DFT results

We ran r2SCAN on CSi3 in Cm and found that its mean distance from the C site to its 4 nearest neighbours is 1.961 Å.